DFT results

## Al2 As3 In2 P1 (R3m, no. 160), under +1.12% shear between [1-100] and [11-20]
GFN1-xTB (tight binding) results
lowest optical phonon frequency at Γ (imaginary shown as negative): 10.87 cm-1

## Al1 Au3 Zn2 (Cmmm, no. 65), at 10 GPa
HSE06 hybrid DFT results
volume: 14.9 Å³ per atom

## Pb6 Sn1 Te7 (R-3m, no. 166)
PET-MAD-S 1.6 (machine-learned potential) results
bulk modulus: 38 GPa

## 1T-TiS2 (P-3m1, no. 164), under +2.25% shear between [11-20] and [1-100]
r2SCAN+D3(BJ) results
nearest-neighbor distance averaged over all atoms: 2.405 Å
minimum first-shell distance around Ti: 2.405 Å
distance from titanium to the furthest atom in its first coordination sphere: 2.426 Å

## Zr3Co (Cmcm), +1.5% shear strain between [010] and [001]
EAM (force field) results
remark: doubtful: it relaxed to a cell whose proportions differ from the given one's by over 8%; without LO-TO splitting
highest optical phonon frequency at Γ: 237 cm-1

## Hf1 Nb1 Ti1 Zn1 (P4mm, no. 99)
mBEEF results
volume: 17.4 Å³ per atom

## ordered Zr4Al0.5Ga0.5 (P4/m, no. 83)
PET-OMat-S (machine-learned potential) results
elastic stiffness constant C44: 53.04 GPa
Voigt-Reuss-Hill Poisson ratio ν_VRH: 0.333
vL (polycrystal): 4.485 km s⁻¹
polycrystalline shear wave velocity: 2.243 km s⁻¹
Debye temperature from elastic constants: 269.4 K

## Al2 Co5 Ni1 (I4/mmm, no. 139)
PET-OMat-S (machine-learned potential) results
remark: doubtful: the cell and its end members may not have kept one structure
formation energy referenced to the Pm-3m phases of Ni3Al and Co3Al: 5.962 meV/atom

## Nb1 Ta3 Ti2 W6 (Immm, no. 71)
DFT (PBEsol) results
Debye temperature from elastic constants: 281.3 K

## As1 P1 Si1 Zn1 (I212121, no. 24)
r2SCAN meta-GGA results
low-frequency dielectric constant: 11.9

## TiHfZn4 (F-43m)
MACE-MPA-0 (machine-learned potential) results
heat of formation: -0.20 eV/atom

## 2H-WSe2 (P63/mmc, no. 194), under +3% shear between [11-20] and [0001]
r2SCAN+D3(BJ) results
lowest optical phonon frequency at Γ (imaginary shown as negative): 20.40 cm-1